{"formula": "tetragonal Sr2TiFeO6", "sg": "P4/mmm", "xc": "GGA-PBEsol", "lattice constant a [Å]": 3.861, "lattice constant c [Å]": 7.588}
{"formula": "rhombohedral cobalt aluminide", "sg": "R-3m", "xc": "GGA-PBEsol", "lattice constant a [Å]": 2.682, "lattice constant c [Å]": 11.50}
{"formula": "rhombohedral SnGe3", "sg": "R3m", "case": "Bi at the Ge position (next to 1 Ge and 3 Sn), 1 out of 21", "xc": "GGA-PBEsol", "lattice constant a [Å]": 4.214, "lattice constant c [Å]": 20.72, "mean distance from the doped site to its 4 nearest neighbours [Å]": 2.822, "change in volume per atom [%]": 3.073}
{"formula": "cubic platinum", "sg": "Fm-3m", "case": "Au at a substitutional site, 1 out of 27", "xc": "GGA-PBEsol", "lattice constant a [Å]": 3.922, "mean distance from the doped site to its 12 nearest neighbours [Å]": 2.782, "change in volume per atom [%]": 0.438}
{"formula": "orthorhombic Li2Mg", "sg": "Cmcm", "xc": "r²SCAN", "remark": "doubtful", "lattice constant a [Å]": 4.907}
{"formula": "MoGeSi", "sg": "Pmn21", "xc": "GGA-PBE", "lattice constant a [Å]": 3.410, "lattice constant b [Å]": 6.248, "lattice constant c [Å]": 8.523}
{"formula": "rhombohedral AgCuAl", "sg": "R3m", "xc": "GGA-PBE", "lattice constant a [Å]": 2.864, "lattice constant c [Å]": 19.27, "density [g/cm³]": 7.220, "mean distance to the nearest neighbour [Å]": 2.625, "shortest distance between two atoms [Å]": 2.552}
{"formula": "AlB2-type tantalum diboride", "sg": "P6/mmm", "case": "Zr at the Ta position, +0.75% (0001) epitaxial strain, dopant fraction 1/8", "xc": "GGA-PBE", "lattice constant a [Å]": 3.121, "lattice constant c [Å]": 3.337, "mean distance from the doped site to its 12 nearest neighbours [Å]": 2.470, "change in volume per atom [%]": 0.721}